Calculations on Ba4Nb2WO12 (R3m) with TASK yield a theoretical energy gap of 3.69 eV.
As measured, ZnS (phase not stated) has a band gap of 3.7 eV (0 K). Calculations on 15R-ZnS (R3m) with r2SCAN yield a theoretical energy gap of 2.76 eV.
With HSE06, we obtain for Mg3ZnSe4 (Pmn2_1) a theoretical energy gap of 3.34 eV.
With r2SCAN, we obtain for CaAgZn (C2/m) a theoretical energy gap of 0.00 eV.